Relaxed structures from a DFT study of the aqueous equilibrium [RuO(OH)4] + C3H4O4 ⇌ [RuO2(C3H3O4)(OH)(H2O)] + H2O; ligand, in any protonation state: malonate

They can include metastable forms and fragments. Learned potentials proposed many of the starting structures.

A dissolved species with 12 outer waters (3 C, 30 H, 20 O and 1 Ru atoms, singlet), relaxed in B3LYP-D4 in a continuum of water:
54
pbc="F F F"
Ru -1.517 -1.027 -1.42
O -2.788 -0.924 0.429
C -2.454 -1.242 1.583
O -1.449 -2.017 1.859
C -3.181 -0.661 2.763
C -2.562 0.689 3.095
O -3.264 1.396 3.938
O -1.493 1.04 2.603
H -3.087 -1.312 3.645
H -4.246 -0.529 2.529
O -0.368 -2.155 -0.444
O -2.793 -1.906 -2.078
O -0.451 -1.034 -3.006
O -1.282 0.609 -1.072
H -0.929 -2.238 1.012
H 0.423 -2.551 -0.917
H 0.515 -1.099 -2.791
H -2.83 2.314 4.161
O -2.294 3.684 4.537
H -1.816 3.585 5.402
H -1.579 3.861 3.891
O 1.774 -3.246 -1.596
H 2.148 -2.395 -1.944
H 2.416 -3.586 -0.953
O -0.058 3.384 2.835
H 0.436 3.549 1.995
H -0.528 2.53 2.707
O 1.396 3.276 5.138
H 0.927 3.278 4.263
H 1.909 2.454 5.15
O 2.251 -0.8 -2.508
H 2.161 -0.04 -1.896
H 2.567 -0.461 -3.385
O 1.546 1.128 -0.524
H 0.593 0.967 -0.662
H 1.761 0.616 0.272
O -0.502 -2.915 -4.992
H -0.6 -2.25 -4.271
H -0.008 -3.654 -4.564
O -0.78 3.379 6.794
H -0.925 2.518 7.215
H 0.061 3.278 6.279
O 3.003 -0.101 -5.016
H 2.383 -0.623 -5.589
H 2.838 0.826 -5.246
O 1.328 3.746 0.468
H 2.216 4.109 0.609
H 1.476 2.846 0.097
O 0.941 -4.882 -3.656
H 1.717 -5.166 -4.161
H 1.303 -4.339 -2.916
O 1.292 -1.576 -6.553
H 0.648 -2.104 -6.009
H 1.755 -2.226 -7.102

A dissolved species with 12 outer waters (3 C, 28 H, 19 O and 1 Ru atoms, singlet), relaxed in B3LYP-D4 in a continuum of water:
51
pbc="F F F"
Ru 0.71 -1.046 1.959
O 1.406 -2.938 2.093
C 1.46 -3.781 1.101
O 1.936 -4.904 1.259
C 0.879 -3.388 -0.25
C 1.197 -2 -0.741
O 0.931 -0.964 0.047
O 1.625 -1.77 -1.862
H 1.186 -4.118 -1.005
H -0.221 -3.438 -0.145
O 0.092 0.892 1.753
O 2.076 -0.51 2.767
O -0.804 -1.519 2.476
H -0.724 0.978 1.122
H -0.105 1.446 2.591
O 1.852 2.546 0.342
H 1.252 3.176 -0.086
H 1.254 1.911 0.794
O -1.905 1.14 0.207
H -2.316 0.239 0.132
H -1.539 1.323 -0.7
O -0.425 2.552 3.634
H 0.332 3.154 3.437
H -1.2 2.925 3.148
O -2.041 -1.056 -2.814
H -1.369 -1.66 -3.203
H -1.591 -0.185 -2.71
O -0.119 -2.808 -3.864
H 0.639 -2.552 -3.302
H 0.151 -2.575 -4.766
O 1.855 1.124 -2.188
H 2.009 1.513 -1.302
H 1.881 0.156 -2.054
O -1.625 3.577 -3.829
H -2.32 4.105 -3.404
H -2.012 3.309 -4.677
O -2.761 -1.407 -0.228
H -3.714 -1.582 -0.197
H -2.531 -1.38 -1.195
O 1.876 3.9 2.879
H 1.841 4.859 2.74
H 1.983 3.518 1.98
O -2.593 3.168 2.024
H -2.433 2.501 1.318
H -2.588 4.023 1.568
O -0.883 1.405 -2.279
H -1.136 2.175 -2.837
H 0.105 1.356 -2.294
O 2.82 -5.561 3.841
H 3.092 -6.489 3.784
H 2.511 -5.336 2.935

A dissolved species with 12 outer waters (3 C, 28 H, 19 O and 1 Ru atoms, singlet), relaxed in B3LYP-D4 in a continuum of water:
51
pbc="F F F"
Ru -0.071 0.301 1.726
O 1.73 -0.343 2.342
C 2.129 -1.584 2.334
O 3.296 -1.865 2.597
C 1.118 -2.678 2.031
C 0.259 -2.433 0.817
O -0.464 -1.32 0.76
O 0.155 -3.237 -0.098
H 1.633 -3.636 1.925
H 0.436 -2.732 2.899
O -1.9 1.047 1.071
O 0.671 1.431 0.746
O -0.666 0.335 3.288
H -2.148 0.669 0.156
H -2.67 0.789 1.676
O 3.586 2.647 1.894
H 3.999 1.785 1.66
H 4.332 3.224 2.112
O 1.084 0.124 -2.466
H 0.365 -0.54 -2.403
H 1.81 -0.211 -1.888
O -4.068 0.491 2.408
H -4.157 -0.445 2.646
H -4.614 0.608 1.587
O 3.177 -0.876 -1.015
H 3.684 -0.511 -0.259
H 3.146 -1.849 -0.884
O -2.323 2.575 -2.499
H -2.615 2.796 -3.396
H -1.333 2.689 -2.488
O 0.348 2.708 -2.255
H 0.645 1.76 -2.319
H 0.823 3.173 -2.96
O -0.982 -1.78 -2.254
H -0.667 -2.409 -1.569
H -1.203 -2.316 -3.03
O 4.629 0.154 1.184
H 5.592 0.063 1.117
H 4.343 -0.523 1.835
O -5.137 1.023 -0.058
H -4.482 0.489 -0.55
H -4.728 1.92 -0.081
O -2.661 0.171 -1.248
H -2.549 0.959 -1.833
H -2.104 -0.546 -1.63
O -3.532 3.341 -0.109
H -3.13 3.175 -0.992
H -2.904 2.922 0.505
O 2.961 -3.661 -0.771
H 2 -3.774 -0.647
H 3.158 -4.101 -1.612

A dissolved species with 12 outer waters (3 C, 28 H, 19 O and 1 Ru atoms, triplet), relaxed in B3LYP-D4 in a continuum of water:
51
pbc="F F F"
Ru 0.309 2.63 -0.169
O -0.451 1.116 -1.085
C -0.869 1.019 -2.343
O -1.595 0.087 -2.65
C -0.372 2.042 -3.328
C -0.567 3.491 -2.908
O -0.36 3.817 -1.666
O -0.896 4.342 -3.732
H -0.836 1.873 -4.305
H 0.719 1.887 -3.426
O 1.915 3.166 -0.313
O -0.565 3.548 0.966
O 0.851 1.266 1.254
H 1.583 0.617 0.883
H 0.036 0.698 1.514
O -0.591 -2.701 2.07
H -0.805 -1.744 2.213
H -0.418 -3.081 2.944
O -3.016 -0.548 -0.03
H -2.974 -1.529 0.031
H -2.595 -0.345 -0.885
O -1.219 -0.068 1.974
H -1.577 0.507 2.698
H -1.907 -0.133 1.26
O -1.303 3.805 -6.448
H -2.23 3.54 -6.54
H -1.184 3.959 -5.485
O 3.607 -3.768 0.325
H 3.504 -4.577 0.847
H 2.687 -3.456 0.143
O 2.53 -0.301 0.235
H 3.297 -0.608 0.777
H 2.009 -1.129 0.062
O 0.83 2.558 3.777
H 1.426 2.127 4.408
H 1.015 2.125 2.918
O 1.15 -2.613 -0.074
H 0.59 -2.689 0.734
H 0.506 -2.634 -0.825
O -1.802 1.707 3.946
H -0.874 2.041 4
H -1.993 1.341 4.823
O -0.86 -2.664 -1.953
H -1.112 -1.747 -2.169
H -1.522 -2.951 -1.286
O 4.621 -1.524 1.55
H 4.519 -1.588 2.512
H 4.319 -2.399 1.199
O -2.515 -3.273 0.206
H -3.128 -4.002 0.385
H -1.888 -3.236 0.968

A dissolved species with 12 outer waters (3 C, 28 H, 19 O and 1 Ru atoms, triplet), relaxed in B3LYP-D4 in a continuum of water:
51
pbc="F F F"
Ru -2.059 1.236 -0.375
O -1.445 0.688 -2.115
C -1.825 1.13 -3.314
O -1.446 0.534 -4.307
C -2.66 2.382 -3.367
C -3.879 2.388 -2.455
O -3.753 1.905 -1.246
O -4.947 2.85 -2.839
H -2.968 2.577 -4.399
H -2.008 3.21 -3.032
O -1.7 2.734 0.343
O -2.973 0.243 0.667
O -0.327 0.375 0.243
H 0.523 0.934 0.049
H -0.287 0.113 1.237
O -2.017 -2.27 2.277
H -1.477 -2.829 1.657
H -2.6 -1.749 1.701
O -0.176 -0.33 2.691
H 0.718 -0.754 2.743
H -0.841 -1.069 2.682
O 2.131 3.04 2.072
H 1.256 2.838 2.491
H 2.795 2.717 2.7
O 0.625 -1.906 -1.1
H 0.449 -1.877 -2.072
H 0.17 -1.121 -0.731
O 2.301 -1.486 2.596
H 2.177 -2.466 2.61
H 2.927 -1.291 3.31
O -0.392 -3.769 0.674
H -0.031 -3.162 -0.014
H 0.368 -3.961 1.264
O 0.116 -1.787 -3.807
H 0.93 -1.683 -4.322
H -0.401 -0.972 -3.988
O 1.776 -4.18 2.449
H 2.502 -4.723 2.102
H 1.521 -4.608 3.282
O 3.018 -0.876 -0.053
H 2.858 -1.083 0.896
H 2.267 -1.316 -0.514
O -0.373 2.432 3.036
H -0.908 2.665 2.258
H -0.359 1.45 3.027
O 1.018 2.981 -2.45
H 1.389 2.48 -1.691
H 1.686 2.907 -3.146
O 1.858 1.584 -0.194
H 2.054 2.111 0.626
H 2.422 0.767 -0.156
